First-principles data

- H/Si(001)-(2×1), H-covered everywhere but the reaction site, reaction GeH3SiH3(g) → GeH3* + SiH3* (dissociative adsorption) at neighbouring atoms of two dimers in one row (bare Si and bare Si), lateral cell area of 2.36 nm²: r2SCAN+rVV10 zero-point correction to the activation barrier (from the adsorbed state) -0.03 eV, zero-point correction to the transition-state energy (relative to the separated reactants) -0.02 eV, zero-point correction to the adsorption energy before reaction 0.01 eV
- amorphous SiO2 surface with 4.1 fluorine atoms per square nanometer, etch step (*O)2SiF2 + CF4(g) → (*O)SiF3 + *OCF3 (CF4 breaking the Si-O back bond; once the site has reacted with 1 HF), at the Si atom initially bonded to two F (1.56, 1.57 Å) and two O (1.60, 1.60 Å), 1.60 Å bond cleaved, 1.45 nm² surface cell: r2SCAN+rVV10 (remark: one patch of a glass that a learned potential made; one site of one small amorphous model; the surface is metastable, as it has a lower form) zero-point correction to the activation barrier (from the adsorbed state) -0.02 eV, zero-point correction to the transition-state energy (relative to the separated reactants) 0.00 eV, zero-point correction to the adsorption energy before reaction 0.02 eV, zero-point correction to the reaction energy (from the separated reactants to the product) 0.02 eV